First-principles data

Mg4TeSSe2 (I-42m); PBE (remark: doubtful); maximum zone-centre vibrational frequency of the computational cell 382.8 cm^-1
GaAlNSb (P2221); MACE-MPA-0 (machine-learned potential); maximum zone-centre vibrational frequency of the computational cell 466.1 cm^-1